Calculated properties

r²SCAN gives Sn2Ge6Se3STe4 (space group Pm) (remark: doubtful: it includes the strain energy of another functional's geometry) an energy of mixing from SnGe3Se2Te2 and SnGe3S2Te2 in the R3m structure of 0.744 meV/atom.